At the vdW-DF2 level, Zn₇CaO₁₂ (Im3̄) ((001) biaxial strain, ε = +1%) shows a computed band gap of 0.0 eV.
At the MS1 level, C14 Cr₂Ti (P6₃/mmc) ((0001) biaxial strain, ε = -2%) shows a density of states within about 0.4 eV of the Fermi level of 0.743 states/eV per atom, an energy relative to the unstrained cell of 11.14 meV/atom and a mean in-plane stress, positive in tension of -6.499 GPa.
According to r2SCAN, W₂V₆Ti₃Ta (R3̄m) (R3̄m-ordered, unlike-pair fraction 38%) has a volume of 15 Å³/atom.
According to GFN1-xTB (tight binding), Bi₈Te₃ (R3̄m) ((0001) biaxial strain, ε = -0.5%) has a volume of 32 Å³/atom.